Simulation summary

DFT-PBEsol predicts that HfSiTi (I4/mmm) has a Voigt-Reuss-Hill Poisson ratio ν_VRH of 0.287.
DFT-PBEsol predicts that Sb₃Sc₄Se (Pm3̄m) has a Voigt-Reuss-Hill Poisson ratio ν_VRH of 0.265, a longitudinal wave speed cL in a polycrystal of 4.873 km/s, a speed of sound (shear waves, polycrystal) of 2.754 km/s and a θD^el of 318.8 K.